Calculations on the (010) surface of Y4CoAg (C2/c) (12.1 Å film) with DFT-r2SCAN (remark: doubtful: it includes the strain energy of another functional's geometry) yield an E_surf of 0.87 J/m². With DFT-PBEsol, we obtain for hexagonal CaZnGe(10-10) surface (No. 189) (17.9 Å film) an E_surf of 1.11 J/m². With vdW-DF2, we obtain for the (110) surface of TiFeIrGa (F-43m) (4.2 Å film) (remark: doubtful: it includes the strain energy of another functional's geometry) an E_surf of 1.45 J/m². Calculations on hexagonal V₄InGaC₂(11-20) surface (No. 187) (7.4 Å film) with PET-OMat-S (machine-learned potential) yield an E_surf of 2.37 J/m². Calculations on hexagonal MgYAl(10-10) surface (No. 189) (6.3 Å film) with DFT-r2SCAN yield an E_surf of 1.40 J/m². With SevenNet-l3i5 (machine-learned potential), we obtain for the (010) surface of BaMg5Pt2 (Immm) (8.2 Å film) an E_surf of 0.58 J/m². With DFT-PBEsol, we obtain for cubic MgTiIrAl(110) surface (No. 216) (13.1 Å film) an E_surf of 1.93 J/m². With DFT-PBEsol, we obtain for rhombohedral Sr₂ScBiO₆(11-20) surface (No. 148) (11.6 Å film) an E_surf of 1.11 J/m². Calculations on the (100) surface of CaTi2WO8 (C2/m) (10.5 Å film) with DFT-HSE06 yield an E_surf of 0.60 J/m². With SevenNet-0 (machine-learned potential), we obtain for orthorhombic AuAg₂(100) surface (No. 71) (5.7 Å film) an E_surf of 0.87 J/m². Calculations on orthorhombic Rb₂PbO₃(110) surface (No. 62) (7.9 Å film) with DFT (LDA) (remark: doubtful: it includes the strain energy of another functional's geometry) yield an E_surf of 0.55 J/m². With DFT-HSE06, we obtain for hexagonal CsLuTe₂(11-20) surface (No. 194) (4.4 Å film) an E_surf of 0.23 J/m². Calculations on cubic CaScZnGa(110) surface (No. 216) (9.7 Å film) with DFT (LDA) (remark: doubtful: it includes the strain energy of another functional's geometry) yield an E_surf of 1.27 J/m². With EAM (force field), we obtain for trigonal Co₂Ag₃Cu(11-20) surface (No. 156) (8.1 Å film) an E_surf of 1.23 J/m². Calculations on the (110) surface of BaZn (Pm-3m) (11.3 Å film) with vdW-DF-cx (remark: doubtful: it includes the strain energy of another functional's geometry) yield an E_surf of 0.84 J/m². Calculations on tetragonal Ti₈Nb(001) surface (No. 139) (4.0 Å film) with PET-MAD-S 1.6 (machine-learned potential) yield an E_surf of 1.66 J/m². With DFT-r2SCAN, we obtain for the (100) surface of ZrPd2Cu (Pmmn) (9.1 Å film) an E_surf of 1.68 J/m². With DFT (LDA), we obtain for the (110) surface of CaBiO2I (Cmcm) (15.7 Å film) (remark: doubtful: it includes the strain energy of another functional's geometry) an E_surf of 0.89 J/m². Calculations on tetragonal ScHfCu(100) surface (No. 129) (7.8 Å film) with DFT-r2SCAN yield an E_surf of 1.85 J/m². With MACE-MPA-0 (machine-learned potential), we obtain for tetragonal Sc₃Se(100) surface (No. 82) (11.0 Å film) an E_surf of 1.09 J/m². With GAM, we obtain for triclinic CsTiSeS₂(100) surface (No. 2) (16.1 Å film) (remark: doubtful: it includes the strain energy of another functional's geometry) an E_surf of 0.18 J/m². Calculations on cubic Mo₃Zn₂N(001) surface (No. 213) (6.7 Å film) with SevenNet-0+D3(BJ) (machine-learned potential) yield an E_surf of 2.84 J/m². With r2SCAN+rVV10, we obtain for monoclinic MnGa₂O₄(010) surface (No. 12) (7.5 Å film) (remark: not the ground state; doubtful: it includes the strain energy of another functional's geometry) an E_surf of 1.55 J/m². Calculations on the (100) surface of In4GaAs5 (I-4) (19.0 Å film) with DFT-HSE06 (remark: doubtful: it includes the strain energy of another functional's geometry) yield an E_surf of 0.85 J/m². Calculations on the (10-10) surface of Sc3Au2CuZn3 (P-62m) (12.2 Å film) with DFT-PBEsol yield an E_surf of 1.66 J/m². Calculations on tetragonal NaAlI₄(100) surface (No. 82) (17.8 Å film) with DFT-PBEsol yield an E_surf of 0.02 J/m². With r2SCAN-L, we obtain for the (100) surface of Na2PtSe2 (Cmc21) (3.7 Å film) (remark: doubtful: it includes the strain energy of another functional's geometry) an E_surf of 0.60 J/m². With OFR2, we obtain for tetragonal ZrTiO₄(100) surface (No. 113) (9.4 Å film) (remark: doubtful: it includes the strain energy of another functional's geometry) an E_surf of 1.04 J/m². Calculations on tetragonal Ta₈Au(110) surface (No. 139) (13.6 Å film) with EAM (force field) yield an E_surf of 2.13 J/m². Calculations on tetragonal Ta₈Pd(100) surface (No. 139) (4.8 Å film) with HISS (remark: doubtful: it includes the strain energy of another functional's geometry) yield an E_surf of 3.37 J/m². Calculations on the (10-10) surface of LuIrSn (P-62m) (19.3 Å film) with r2SCAN+SOC (remark: doubtful: it includes the strain energy of another functional's geometry) yield an E_surf of 1.57 J/m². Calculations on tetragonal WPd₅Cu₄(110) surface (No. 123) (5.9 Å film) with HISS (remark: doubtful: it includes the strain energy of another functional's geometry) yield an E_surf of 1.67 J/m².